Calculated properties

compound & case & theory & remark & result \\
\hline
GaN(0001):Cl (3 Cl per 4 top Ga) & etch step *GaCl2 + HCl(g) → *GaCl2-Cl + H (on 1 N), where Cl is shared with Ga and Ga (HCl splitting its H-Cl bond), 1.05 nm^2 surface supercell & rev-vdW-DF2//r²SCAN+rVV10 & not checked against measurements; a higher saddle may lie on the way; a lower path may exist; the polar slab has an unscreened field; the saddle covers only a later part of the step; the saddle covers only part of the step & reverse barrier 0.98 eV \\
Ge(100)-(2×1), with one F on each dimer atom & etch step (*Ge)GeF3 + Br(g) → *Ge• + GeBrF3(g) (Br• breaking the last Ge-Ge back bond; once the site has reacted with 2 F2), 1.28 nm² cell & rev-vdW-DF2//r²SCAN+rVV10 & r2SCAN+rVV10 missed its lab check on barriers; a barrierless path may exist; any barrier to the etchant's arrival is left out; its electronic state is in doubt; other bonds change too; semilocal DFT tends to lower or remove radicals' barriers; the saddle covers only a later part of the step; the saddle covers only part of the step & reverse barrier (from the adsorbed products) 0.46 eV \\
V_O near the a-SiO₂/1L-MoS₂ interface & 8.0 Å into the amorphous SiO2 from interface 1, total charge +1, reaction: Si-H-Si → Si-Si + H on a nearby anion & r²SCAN+rVV10 & one path at one site in one model; may include a change elsewhere in the stack; the products have a lower arrangement; not checked against measurements & reverse barrier 1.56 eV; reaction energy (final less initial state) 0.80 eV \\
hydroxylated anatase TiO₂(001) with 4.7 terminal OH/nm² & reaction OH* + CF3COOH → O2CCF3* + H2O (surface group's replacement), periodic surface cell, 1.28 nm² & HSE06-D3(BJ)//r²SCAN+rVV10 & not checked against measurements; a higher saddle may lie on the way; the saddle covers only a later part of the step; the saddle covers only part of the step & reverse barrier (from the adsorbed products) -0.04 eV \\
a regular Si-O bond near the interface of Si4O5N2 on Si(001) & 1.4 Å into the amorphous Si4O5N2 from interface 1, total charge 0, reaction: among the atoms of Si-O + H2, a step that breaks H-H and forms Si-H and O-H & HISS & one path at one site in one model; a more direct path may be much lower; the products have a lower arrangement; not checked against measurements & reverse barrier 1.35 eV \\
β-Si₃N₄(0001) with a mixed termination of 6.0 NH and 6.0 Cl per nm² & etch step (*N)2(*NH)SiCl + H2O(g) → (*N)2SiCl(OH)···*NH2 (H2O adding across the Si-N back bond (to *NH)), supercell cross-section 1.50 nm² & HSE06-D3(BJ)//r²SCAN+rVV10 with a ωB97M-V cluster correction & r2SCAN+rVV10 missed its lab check on barriers; other bonds change too; the product isn't quite the equation's & reverse barrier 1.57 eV \\
V_O near the a-Al₂O₃/1L-MoS₂ interface & 2.1 Å into the amorphous Al2O3 from interface 1, total charge +1, reaction: H in the O vacancy → the vacancy + H on a nearby anion & r²SCAN+rVV10 & one path at one site in one model; an end point may not be fully relaxed; may include a change elsewhere in the stack; not checked against measurements & reverse barrier 1.34 eV \\
Ta(110) with 4.9 Cl per nm² on its terrace & etch step *TaCl2 + *Cl → TaCl3(g) (the Ta is an adatom, and takes Cl from the terrace), 1.23 nm² cell & rev-vdW-DF2//r²SCAN+rVV10 & not checked against measurements; a higher saddle may lie on the way; the product is barely a minimum & reverse barrier (from the adsorbed products) 0.03 eV \\